DFT results

When MgPd4Zn2Ga (space group Cmmm, No. 65) is calculated with DFT-r2SCAN, the electronic density of states near the Fermi level (within about 0.4 eV) is 0.299 states/eV per atom and the ΔE relative to the P4/mmm configuration is -0.137 meV atom⁻¹.